Simulation summary

Zn2SiO5 (space group Imm2) was studied in r²SCAN, where its energy above hull equals 115 meV/atom, its cohesive energy equals 4.60 eV/atom and its density equals 3.65 g/cm³. Within r²SCAN, PrRhGe3 (space group I4mm, tetragonal) is found to have a phonon energy below which half of the resistivity at 77 K lies of 12 meV. BaC2O2N2 (space group R-3c, rhombohedral) was studied in r²SCAN, where its static dielectric constant equals 8.0. Holes in Sr6SeS5 (space group C2/m, monoclinic) was studied in r2SCAN + SOC, where its Seebeck coefficient at 600 K (doping 1e+18 per cm³) equals 645 μV/K, its Seebeck coefficient at 600 K (doping 1e+19 per cm³) equals 448 μV/K, its Seebeck coefficient at 600 K (doping 1e+20 per cm³) equals 258 μV/K and its Seebeck coefficient at 600 K (doping 1e+21 per cm³) equals 113 μV/K.